Calculated properties

* CH3NHCH* dissociation to CH3NHC* + H* at the (110) surface of molybdenum: harmonic transition-state theory on r²SCAN+rVV10//rev-vdW-DF2 (remark: the same calculation in rev-vdW-DF2 missed its lab check on barriers) log10 k_fwd (s⁻¹) at 200 °C 10.4, log10 k_fwd (s⁻¹) at 300 °C 10.9, log10 k_fwd (s⁻¹) at 400 °C 11.2, log10 k_b (s⁻¹ per site, unit coverages) at 300 °C 4.6